Calculated properties

compound  space group  case  method  remark  result  experimental value
SnNb3O6  P63/mcm  -  DFT-r2SCAN  In frozen waves, with the same functional and other k-points, the mode nearest to the one at 148 cm⁻¹ lies at 158, so that frequency is doubtful  dω/dP of the highest-frequency phonon 3.9 cm-1/GPa; Grüneisen parameter of the highest-frequency mode 0.67; minimum mode Grüneisen parameter γ_min (ω ≥ 50 cm-1) -0.02; modulus of volume elasticity 116 GPa  -
lisitsynite (KSi2BO6)  -  -  DFT-r2SCAN  signs depend on the cell's orientation  r52^el 0.10 pm/V; r41^el 0.10 pm/V; r63^el 0.10 pm/V  -
nickel thiogallate (NiGa2S4)  P-3m1  T = 300 K  r²SCAN+rVV10  -  phonon frequency below which 50% of the heat is carried 65 cm⁻¹; phonon frequency below which 90% of the heat is carried 123 cm⁻¹  -
BaPt4As6  C2/c  -  DFT-r2SCAN  -  strongest IR peak position 172 cm⁻¹; IR intensity of the most intense mode 167 km/mol; infrared intensity sum 1465 km/mol; max. polar LO freq. 267 cm⁻¹  -
Ba2AgCuS2F2  P-4m2  -  DFT-r2SCAN  has imaginary modes; without LO-TO splitting  top zone-centre optical mode 295 cm⁻¹  -
SbS2  C2/m  holes  r²SCAN+SOC  -  thermoelectric power at 300 K and a carrier density of 1e+18 cm⁻³ 498 μV/K; thermoelectric power at 300 K and a carrier density of 1e+19 cm⁻³ 304 μV/K; thermoelectric power at 300 K and a carrier density of 1e+20 cm⁻³ 136 μV/K; thermoelectric power at 300 K and a carrier density of 1e+21 cm⁻³ 60 μV/K  -
BiInTe2  R3m  -  HSE06+SOC  -  intrinsic thermopower at 300 K 13 μV/K; intrinsic thermopower at 600 K 16 μV/K; intrinsic thermopower at 900 K 13 μV/K  -
Ruddlesden-Popper K3Ni2F7  -  -  r²SCAN+U  -  enthalpy of formation -2.7 eV atom⁻¹  -
ThSi2-type barium digermanide  I41/amd  -  DFT-r2SCAN  -  superconducting gap Δ 0.78 meV; spread in the pairing gap Δ 31 %; superconducting London penetration depth 98 nm; SC coherence length (ξ) 66 nm; electronic specific heat coefficient γ including electron-phonon enhancement 5.1 mJ/(K² mol of formula units); electronic density of states N(EF) for both spin directions 0.39 per eV per atom  -
MgCdGe2P4  I-4  -  r²SCAN+SOC  -  number density of carriers of each sign without doping at 900 K 2.9e+15 cm⁻³  -
BiSb3Te3S3  Cm  -  HSE06+SOC  -  undoped Seebeck coefficient along the best-conducting direction at 300 K -94 μV/K; undoped Seebeck coefficient along the best-conducting direction at 600 K -69 μV/K; undoped Seebeck coefficient along the best-conducting direction at 900 K -60 μV/K; 300 K undoped thermopower along the axis of second-highest σ -126 μV/K; 600 K undoped thermopower along the axis of second-highest σ -87 μV/K; 900 K undoped thermopower along the axis of second-highest σ -77 μV/K  -
(NH4)2SrFe(CN)6·2H2O  C2/c  -  r²SCAN+rVV10  without LO-TO splitting  top zone-centre optical mode 3746 cm⁻¹  -
aluminium antimonate (AlSbO4)  Cmmm  -  DFT-HSE06  -  high-frequency relative permittivity 3.58; index of refraction (n) 1.89; birefringence δ 0.134; electronic zero-frequency reflectivity R(0) 0.095; electronic polarizability volume 6.75 Å³ per formula unit  -
SiSeS  Ima2  -  r²SCAN+rVV10 and r²SCAN  -  Raman shift of the strongest line 321 cm⁻¹; percent of the area under the Raman spectrum due to the strongest band 47; scattering efficiency of the most intense Raman band 1000 ×10⁻⁹ per cm per sr; Raman scattering efficiency integrated over the whole spectrum 2100 ×10⁻⁹ per cm per sr; Tr(ε∞)/3 4.32  -
SrCuScS3  Cmcm  -  DFT-r2SCAN  -  minimum copper–sulfur bond distance d_min 2.29 angstrom; minimum scandium–sulfur bond distance d_min 2.61 angstrom; minimum strontium–sulfur bond distance d_min 2.96 angstrom  -
Nb2Ge  I4/mcm  -  DFT-r2SCAN  -  EPC constant λ 0.72; share of the total EPC constant due to the three lowest-frequency phonon branches 37 %; superconducting transition temperature 5.3 K; Tc (anisotropic) 6.5 K; critical temperature Tc estimated with McMillan's equation 5.6 K; Tc^AD 5.8 K  Nb2Ge (phase not stated): superconducting temperature 1.9 K